{"compound": "tetragonal MgZr2Rh", "space_group": "P4mm", "system": "at 1.5 gigapascals", "method": "HISS", "lowest optical phonon at the zone centre (negative if imaginary) [cm⁻¹]": 132.6}
{"compound": "Sn2Si2CGe3", "space_group": "Amm2", "system": "at 8 GPa", "method": "hybrid DFT (HSE06)", "density of states within about 0.2 eV of the Fermi level [states/eV per atom]": 0.075}
{"compound": "rhombohedral LaCuZn2", "space_group": "R3m", "system": "lattice parameters set to LaPtZn2 values", "method": "hybrid DFT (HSE06)", "density of states within about 0.2 eV of the Fermi level [states/eV per atom]": 0.672, "mean Fermi velocity [10⁵ m/s]": 3.958}
{"compound": "Mg2LaInSi", "space_group": "I4mm", "method": "PET-OMat-S (machine-learned potential)", "shear modulus (Hill average) [GPa]": 32.57, "Young's modulus (Hill average) [GPa]": 81.71, "elastic constant C11 [GPa]": 93.15, "elastic constant C12 [GPa]": 35.67, "elastic constant C13 [GPa]": 40.12, "elastic constant C33 [GPa]": 81.11}